Simulation summary

With r2SCAN+rVV10, we obtain for CsCl-type CaHg (space group Pm-3m) a width of the hyperbolic range of photon energy of 0.00 eV, a chroma C* of 15, a lightness L* of 85, a redness a* of 2, a yellowness b* of 14 and a least plasma energy over polarisations of 6.76 eV.
With r2SCAN, we obtain for Sn4Sb2Te (space group R-3m) a width of the hyperbolic range of photon energy of 0.00 eV, a chroma C* of 1, a lightness L* of 92, a redness a* of 0.00, a yellowness b* of -1 and a least plasma energy over polarisations of 3.29 eV.
Calculations on tetragonal Th3O2S3 (space group I4/mmm) with r2SCAN yield a width of the hyperbolic range of photon energy of 0.66 eV, a chroma C* of 7, a lightness L* of 47, a redness a* of -7, a yellowness b* of 2 and a least plasma energy over polarisations of 0.48 eV.
With r2SCAN, we obtain for tetragonal Cu9Al3Ge (space group P-42m) a width of the hyperbolic range of photon energy of 0.00 eV, a chroma C* of 2, a lightness L* of 84, a redness a* of 1, a yellowness b* of 1 and a least plasma energy over polarisations of 3.05 eV.
Calculations on AlB4 (space group P6/mmm) with r2SCAN yield a width of the hyperbolic range of photon energy of 0.00 eV, a chroma C* of 47, a lightness L* of 69, a redness a* of 25, a yellowness b* of 40 and a least plasma energy over polarisations of 7.09 eV.
With r2SCAN, we obtain for MgIn5Ga (space group Pbcm) a width of the hyperbolic range of photon energy of 0.00 eV, a chroma C* of 0.0, a lightness L* of 96, a redness a* of 0.00, a yellowness b* of 0.0 and a least plasma energy over polarisations of 5.11 eV.
Calculations on Pt3AuIn7Sn (space group R3m) with r2SCAN+rVV10 yield a width of the hyperbolic range of photon energy of 0.00 eV, a chroma C* of 9, a lightness L* of 77, a redness a* of 9, a yellowness b* of 0.0 and a least plasma energy over polarisations of 6.76 eV.
With r2SCAN, we obtain for rhombohedral Li2BaY2Sc2Te6 (space group R-3m) a width of the hyperbolic range of photon energy of 0.56 eV, a chroma C* of 27, a lightness L* of 43, a redness a* of 25, a yellowness b* of -9 and a least plasma energy over polarisations of 0.78 eV.
With r2SCAN, we obtain for Na3Li2Ge3 (space group P63/mcm) a width of the hyperbolic range of photon energy of 0.00 eV, a chroma C* of 14, a lightness L* of 79, a redness a* of 6, a yellowness b* of 12 and a least plasma energy over polarisations of 2.11 eV.
Calculations on tetragonal LaSnSe (space group P4/nmm) with r2SCAN yield a width of the hyperbolic range of photon energy of 0.51 eV, a chroma C* of 5, a lightness L* of 64, a redness a* of 4, a yellowness b* of -3 and a least plasma energy over polarisations of 1.40 eV.
Calculations on trigonal Ti2Nb2W3Si4N13 (space group P3m1) with r2SCAN yield a width of the hyperbolic range of photon energy of 0.24 eV, a chroma C* of 20, a lightness L* of 49, a redness a* of 17, a yellowness b* of -9 and a least plasma energy over polarisations of 0.00 eV.
Calculations on hexagonal Na4Li8Sn3Sb (space group P6_3mc) with r2SCAN yield a width of the hyperbolic range of photon energy of 0.20 eV, a chroma C* of 11, a lightness L* of 66, a redness a* of 6, a yellowness b* of -9 and a least plasma energy over polarisations of 0.50 eV.
Calculations on tetragonal Ti2Ni2Sn (space group P4_2/mnm) with r2SCAN yield a width of the hyperbolic range of photon energy of 0.00 eV, a chroma C* of 3, a lightness L* of 80, a redness a* of 2, a yellowness b* of 2 and a least plasma energy over polarisations of 1.84 eV.
Calculations on hexagonal ScW4C5 (space group P6_3/mmc) with r2SCAN yield a width of the hyperbolic range of photon energy of 0.15 eV, a chroma C* of 5, a lightness L* of 70, a redness a* of -2, a yellowness b* of -5 and a least plasma energy over polarisations of 1.40 eV.
Calculations on cubic Hg2Tl3 (space group I-43d) with r2SCAN yield a width of the hyperbolic range of photon energy of 0.00 eV, a chroma C* of 6, a lightness L* of 86, a redness a* of 3, a yellowness b* of 5 and a least plasma energy over polarisations of 2.98 eV.
With r2SCAN+rVV10, we obtain for monoclinic YC (space group C2/m) a width of the hyperbolic range of photon energy of 0.00 eV, a chroma C* of 5, a lightness L* of 68, a redness a* of 2, a yellowness b* of 5 and a least plasma energy over polarisations of 2.72 eV.
With r2SCAN, we obtain for tetragonal Pd5SnSi (space group P4/mmm) a width of the hyperbolic range of photon energy of 0.00 eV, a chroma C* of 4, a lightness L* of 82, a redness a* of -1, a yellowness b* of 4 and a least plasma energy over polarisations of 3.50 eV.
With r2SCAN+rVV10, we obtain for orthorhombic Ga3Bi (space group Pbcm) a width of the hyperbolic range of photon energy of 0.00 eV, a chroma C* of 3, a lightness L* of 86, a redness a* of 2, a yellowness b* of -3 and a least plasma energy over polarisations of 0.97 eV.
With r2SCAN+rVV10, we obtain for orthorhombic Cu2Ge3As2Te2 (space group Imm2) a width of the hyperbolic range of photon energy of 0.01 eV, a chroma C* of 2, a lightness L* of 68, a redness a* of -1, a yellowness b* of -2 and a least plasma energy over polarisations of 0.59 eV.
Calculations on cubic Li4CuAl4Si3 (space group P-43m) with r2SCAN yield a width of the hyperbolic range of photon energy of 0.00 eV, a chroma C* of 22, a lightness L* of 58, a redness a* of 20, a yellowness b* of -7 and a least plasma energy over polarisations of 4.64 eV.
With r2SCAN, we obtain for tetragonal NiPb2 (space group P4_2/mnm) a width of the hyperbolic range of photon energy of 0.00 eV, a chroma C* of 2, a lightness L* of 84, a redness a* of -1, a yellowness b* of -1 and a least plasma energy over polarisations of 5.15 eV.
Calculations on HgSnS (space group P21/m) with r2SCAN yield a width of the hyperbolic range of photon energy of 0.00 eV, a chroma C* of 3, a lightness L* of 74, a redness a* of 0.00, a yellowness b* of 3 and a share of sunlight that a flat surface absorbs of 57 %.
Calculations on orthorhombic PtGe4 (space group Ccce) with r2SCAN yield a width of the hyperbolic range of photon energy of 0.00 eV, a chroma C* of 3, a lightness L* of 83, a redness a* of 2, a yellowness b* of -2 and a least plasma energy over polarisations of 2.56 eV.
With r2SCAN, we obtain for rhombohedral Pa2Fe3Co (space group R-3m) a width of the hyperbolic range of photon energy of 0.00 eV, a chroma C* of 1, a lightness L* of 82, a redness a* of 1, a yellowness b* of 1 and a least plasma energy over polarisations of 2.14 eV.
With r2SCAN, we obtain for hexagonal La2RhSi3 (space group P6/mmm) a width of the hyperbolic range of photon energy of 0.00 eV, a chroma C* of 4, a lightness L* of 75, a redness a* of 0.00, a yellowness b* of 4 and a least plasma energy over polarisations of 2.61 eV.
Calculations on orthorhombic Ba4InO (space group Cmcm) with r2SCAN yield a width of the hyperbolic range of photon energy of 0.00 eV, a chroma C* of 7, a lightness L* of 71, a redness a* of 1, a yellowness b* of 7 and a share of sunlight that a flat surface absorbs of 53 %.
With r2SCAN, we obtain for rhombohedral La8Pt3Te5 (space group R-3m) a width of the hyperbolic range of photon energy of 0.00 eV, a chroma C* of 16, a lightness L* of 52, a redness a* of 0.00, a yellowness b* of -16 and a least plasma energy over polarisations of 1.35 eV.
With r2SCAN, we obtain for orthorhombic Mg2Ga (space group Pnnm) a width of the hyperbolic range of photon energy of 0.00 eV, a chroma C* of 1, a lightness L* of 92, a redness a* of 0.00, a yellowness b* of -1 and a least plasma energy over polarisations of 6.71 eV.
With r2SCAN, we obtain for orthorhombic NiPdSi2 (space group Pmc2_1) a width of the hyperbolic range of photon energy of 0.00 eV, a chroma C* of 1, a lightness L* of 76, a redness a* of -1, a yellowness b* of -1 and a least plasma energy over polarisations of 4.27 eV.
Calculations on rhombohedral LiPd2Al4 (space group R3m) with r2SCAN yield a width of the hyperbolic range of photon energy of 0.00 eV, a chroma C* of 4, a lightness L* of 78, a redness a* of 0.00, a yellowness b* of 4 and a least plasma energy over polarisations of 5.98 eV.
With r2SCAN, we obtain for tetragonal Ge2TeSe2 (space group P4/nmm) a width of the hyperbolic range of photon energy of 0.53 eV, a chroma C* of 4, a lightness L* of 82, a redness a* of -4, a yellowness b* of 1 and a least plasma energy over polarisations of 0.73 eV.
Calculations on orthorhombic CrO2 (space group Pnma) with r2SCAN yield a width of the hyperbolic range of photon energy of 0.00 eV, a chroma C* of 14, a lightness L* of 40, a redness a* of 4, a yellowness b* of -13 and a share of sunlight that a flat surface absorbs of 69 %.